Simulation summary

HSE predicts that vanadium on the B site in zinc-blende boron nitride (charge 0, spin 1, about Td symmetry, nucleus: B with 4 N at 1.52 to 1.58 Å, 2.61 Å from the atom with the most spin, mean of 12 alike) has a quadrupole coupling eQVzz/h of ¹¹B of 0.34 MHz, a field-gradient asymmetry η of 0.42, a net spin on the atom (in its Voronoi cell) of 0.010 electrons, a net s spin on the atom (in its PAW sphere) of 0.003 electrons and a net p spin on the atom (in its PAW sphere) of 0.006 electrons.
r²SCAN on HSE06 geometries gives the B_Si–F_O pair in tetragonal hafnium silicate (I4_1/amd, tetragonal) (charge +1, spin 1/2, about Cs symmetry, nucleus: B with 3 O at 1.35 to 1.43 Å, part of the defect, 1.43 Å from the atom with the most spin) a quadrupole coupling eQVzz/h of ¹¹B of 3.32 MHz and a net spin on the atom (in its Voronoi cell) of -0.020 electrons.